DFT results

Within r2SCAN + spin-orbit coupling, free holes in AgSrP (P6_3/mmc, #194) (remark: The undoped crystal's own electrons and holes change the coefficient by 10 μV/K or more up to 10¹⁸ per cm³ at 600 K and up to 10¹⁹ at 900 K, and the second set's often at heavier doping and lower temperature too. Those values hang on the gap, and on giving electrons and holes the same relaxation time. r2SCAN usually makes a gap too narrow. HSE06 gives these bands a gap of 0.89 eV) is found to have a Seebeck coefficient at room temperature and a carrier concentration of 1e+18 cm⁻³ of 370 μV/K, a Seebeck coefficient at room temperature and a carrier concentration of 1e+19 cm⁻³ of 191 μV/K and a Seebeck coefficient at room temperature and a carrier concentration of 1e+20 cm⁻³ of 61 μV/K.